Crystal; Space group; Case; Method; Result
In2PBi; I-42d; -; GGA-PBEsol; "G_VRH 21.96 GPa; polycrystalline Young's modulus (Hill) 57.21 GPa; C11 68.08 GPa; C12 37.95 GPa; C13 39.16 GPa; C33 65.73 GPa"
GeC2N2S2; P-1; on the lattice of SnC2N2S2; DD-r²SCANH+SOC; calculated energy band gap 3.6 eV
ordered In₀.₂Al₀.₈P; R3m; ε_biax = +1% in the (0001) plane; GGA-PBEsol; average volume per atom 22 Å3/atom
Zr₂TiVN₄; P3m1; -; HISS; electronic DOS in a window of about ±0.2 eV centered on the Fermi energy 0.347 states/eV per atom
NaRb2TlF6; R-3; -; r2SCAN meta-GGA; static relative permittivity 9
Ti4ZnCoN2; Amm2; +2.4% biaxial strain in the (010) plane; HISS; calculated energy band gap 0.0 eV
rutile SnO2; P42/mnm; -; MS-PBEl; relative energy E_rel (reference: Cc structure) -375.6 meV per atom
LaYV₂O₈; I-4m2; under 12 GPa; WC; calculated energy band gap 2.9 eV